crystal	theory	remark	result
melt-quenched amorphous 42.7HfO2·35.4ZrO2·12.2Al2O3·9.8Ta2O5	r2SCAN with HSE06's shift	a learned potential made the glass	theoretical Tauc gap 5.12 eV; refractive index at 633 nm 2.061
melt-quenched amorphous 58.2In2O3·36.1SiO2·5.7Ga2O3	r2SCAN+rVV10	a learned potential made the glass	density 5.838 g/cm³; Young's modulus 106 GPa; mean coordination of the cations 5.24; mean bond length 2.054 Å; formation energy -2.10 eV/atom
melt-quenched amorphous Ge32As18Te28Se22	r2SCAN+rVV10	a learned potential made the glass	density 5.020 g/cm³; Young's modulus 24.3 GPa; mean coordination 2.81; mean bond length 2.538 Å; formation energy -0.0135 eV/atom
melt-quenched amorphous As40Te31Se29	r2SCAN+rVV10	a learned potential made the glass	density 4.986 g/cm³; Young's modulus 17.5 GPa; mean coordination 2.41; mean bond length 2.545 Å; formation energy 0.0434 eV/atom
melt-quenched amorphous Ge11Si5Te84	r2SCAN+rVV10	a learned potential made the glass	density 5.352 g/cm³; Young's modulus 17.8 GPa; mean coordination 2.42; mean bond length 2.709 Å; formation energy 0.0779 eV/atom
melt-quenched amorphous As23Sb24Te53	r2SCAN+D3	a learned potential made the glass	formation energy 0.0507 eV/atom
melt-quenched amorphous Ge44Se56	r²SCAN	a learned potential made the glass	static dielectric constant 16.3
amorphous Zr62Hf38 oxide	r²SCAN	a learned potential made the glass	static dielectric constant 21.7